First-principles data

PBEsol run on NiPdF6 (R-3, #148), (11-20) face, 12.3 Å thin film finished: net spin moment = 0.2 Bohr magnetons per atom
HSE06 run on CoFe5 (P-3m1, #164), (11-20) face, 4.0 Å thin film finished: net spin moment = 2.8 Bohr magnetons per atom
OFR2 run on RuSrO3 (Imma, #74) finished: net spin moment = 0.4 Bohr magnetons per atom; vs experiment: RuSrO3 (orthorhombic): saturation moment per atom 0.28 μB (low temperature)
r2SCAN+D3(BJ) run on OsRuBa6N6O (R3, #146) (remark: doubtful: the cell isn't fully relaxed) finished: net spin moment = 0.3 Bohr magnetons per atom
HSE06 run on Fe2ThGe2 (I4/mmm, #139), (101) face, 3.8 Å thin film finished: net spin moment = 1.0 Bohr magnetons per atom
r2SCAN run on RuCo2PtSi2 (P4mm) finished: net spin moment = 0.3 Bohr magnetons per atom
rVV10 run on monoclinic VTe2 (C2/m), sheet, 2 layers (remark: doubtful) finished: net spin moment = 0.0 Bohr magnetons per atom
optPBE-vdW run on MnCrSe4 (P2/m, #10) finished: net spin moment = 0.9 Bohr magnetons per atom
r2SCAN run on Cu3Ru2NiCo (Imm2, #44) finished: net spin moment = 0.5 Bohr magnetons per atom
HSE06 run on Al2NiCo (P4/mmm, #123) finished: net spin moment = 0.3 Bohr magnetons per atom
PBEsol run on NiK2O2 (I4/mmm, #139) finished: net spin moment = 0.4 Bohr magnetons per atom
PBEsol run on Co3Fe2Mn2 (Imm2, #44), (100) face, 3.6 Å thin film (remark: doubtful) finished: net spin moment = 1.9 Bohr magnetons per atom
r2SCAN run on Mn6FeCo5 (Immm) (remark: doubtful: the cell isn't fully relaxed) finished: net spin moment = 1.9 Bohr magnetons per atom
PBEsol run on Fe2Co7Si3 (Immm) finished: net spin moment = 1.2 Bohr magnetons per atom
PBEsol+SOC run on Co2CeGe2 (I4/mmm, #139), (100) face, 4.0 Å thin film finished: net spin moment = 0.0 Bohr magnetons per atom
r2SCAN run on GaRh2Mn (Fm-3m, #225), (110) face, 6.3 Å thin film finished: net spin moment = 1.1 Bohr magnetons per atom
r2SCAN+rVV10 run on GaCo3Fe2 (P-3m1, #164), (10-10) face, 10.3 Å thin film finished: net spin moment = 1.7 Bohr magnetons per atom
r2SCAN+rVV10 run on Ba3Nb2CrO9 (P-3m1) finished: net spin moment = 0.1 Bohr magnetons per atom
HLE16 run on Mn2Rb3Br7 (I4/mmm, #139), (001) face, 13.6 Å thin film (remark: not the ground state) finished: net spin moment = 0.8 Bohr magnetons per atom
PBEsol run on AlGa2Mn3 (Cmmm, #65) finished: net spin moment = 1.2 Bohr magnetons per atom
PBEsol run on Zn8Cr (I4/mmm, #139) finished: net spin moment = 0.4 Bohr magnetons per atom
PBEsol+SOC run on ZnCo2Y3 (P4/mmm, #123) finished: net spin moment = 0.1 Bohr magnetons per atom
r2SCAN run on Zn5Mn2 (C2/c, #15), (001) face, 10.2 Å thin film (remark: not the ground state) finished: net spin moment = 1.1 Bohr magnetons per atom
HSE06 run on double perovskite ReInSr2O6, (010) face, 11.5 Å thin film (remark: doubtful: two programs disagree under PBEsol) finished: net spin moment = 0.2 Bohr magnetons per atom